Y4B3 (P-3m1); r2SCAN; volume: 19 Å³/atom
Ca3SiSe5 (Pbcm); r2SCAN; volume: 28 Å³/atom